Simulation summary

Within r2SCAN+U, Br₂CoI₄Th (No. 5) is found to have an average volume per atom of 41 Å³/atom.

CaCoC2H (Amm2) was studied in r2SCAN meta-GGA, where its theoretical bandgap equals 0.0 eV.